| Formula | Case | Functional | Remark | Principal ¹³⁹La hyperfine value (smallest in size) [MHz] | Principal ¹³⁹La hyperfine value (middle in size) [MHz] | Principal ¹³⁹La hyperfine value (largest in size) [MHz] |
|---|---|---|---|---|---|---|
| A-type La2O3 | Si dopant on a La site (Si_La), charge 0, spin 1/2, about Cs symmetry, nucleus: La with 7 O at 2.35 to 2.74 Å, 8.64 Å from the atom with the most spin | HSE06 | hardly checked against measurements for such a metal; this charge is never the stable one; probably depends on the cell's size; the orbital term is left out, and may be large; the isotropic part lacks core polarization | 12.0 | 12.5 | 12.9 |